Simulation summary

With HSE06, as a correction to r2SCAN+rVV10, we obtain for the (100) Cd4Al6O12Te surface in No. 217 (remark: a learned potential puts a cut that couldn't be used 0.65 J/m² lower) an ionization energy (HSE06) of 8.28 eV and an electron affinity χ calculated with HSE06 of 4.36 eV.